- Th$_{2}$O(PO$_{4}$)$_{2}$ (space group Cmce, #64), La-on-Th substitution ($\mathrm{La_{Th}}$): r2SCAN with HSE06 band edges emission linewidth at 300 K for electron capture by the 0 charge state 0.79 eV